Simulation summary

Within r2SCAN, Cr₄Si₃ [P1̄] is found to have a ΔHf of -0.2 eV/atom. SrLaAlTiO6 [F-43m] was studied in B3LYP, where its calculated VBM–CBM gap equals 4.7 eV. Bi₂IrSe₅ [P1̄] was studied in HSE06+D3, where its cell volume per atom equals 26 Å^3/atom. Within r2SCAN, the (101) surface of YNb2O6 [Pnma] is found to have a work function φ of 2.8 eV.